{"formula": "Cd3Te2Se", "sg": "Cc, no. 9", "xc": "r²SCAN+rVV10 and r²SCAN", "elastic constant C46 [GPa]": -5.7}
{"formula": "ZnAlON", "sg": "Pmc21", "xc": "r2SCAN", "elastic constant C44 [GPa]": 48.3, "elastic constant C55 [GPa]": 70.1, "elastic constant C66 [GPa]": 75.1}